Computed values

r²SCAN gives monoclinic Y₈C₃O₂ (C2/m) a C44 of 43.4 GPa, a C55 of 40.1 GPa, a C66 of 64.0 GPa, a C15 of 7.2 GPa, a C25 of -13.6 GPa and a C35 of -1.6 GPa.
r²SCAN+U predicts that kröhnkite-type Na₂Mn(SO₄)₂·2H₂O has a number of 3d electrons per manganese atom in filled states of 5.2, an occupied Mn 3d band centre relative to the VBM of -1.97 eV, a number of 1s electrons per hydrogen atom in filled states of 0.4, an occupied H 1s band centre relative to the VBM of -8.16 eV, a number of 3p electrons per sulfur atom in filled states of 1.2 and an occupied S 3p band centre relative to the VBM of -7.05 eV.
r²SCAN predicts that the Mössbauer signal from 99Ru nuclei in orthorhombic AuRuLa₂ (Amm2) has a Ru isomer shift relative to Ru metal of -0.37 mm/s, a Mössbauer quadrupole coupling of ruthenium of 0.35 mm/s, an EFG tensor eigenvalue Vzz for Ru of 4.48 ×10²¹ V/m² and an EFG asymmetry (Ru) of 0.89.
r²SCAN shifted to the HSE06 gap + spin-orbit coupling gives KHgTlSe (F-43m) a zero-frequency electronic refractive index of 3.39, an optical dielectric constant of 11.5, a refractive index at 589 nm of 4.64, a direct absorption edge (α = 1 μm⁻¹) of 1.25 eV, a calculated offset of the absorption onset above the band gap of 0.00 eV and a direct absorption edge (α = 10 μm⁻¹) of 1.81 eV.